DFT results

formula, system, method, Bader charge of Cl (ground state) [e], "Bader charge of Cl (with the core hole, counting its charge) [e]", adsorbate's gain of Bader electrons with the core hole (which overstates the charge transfer)
bare Ge(100) slab with p(2×2) dimer buckling, "Cl atom (bonded to Ta, and to Ge of the surface) of intact adsorbed TaCl5, surface coverage 0.78 nm⁻²", r2SCAN on r2SCAN+rVV10 geometries, -0.58, 0.01, 0.31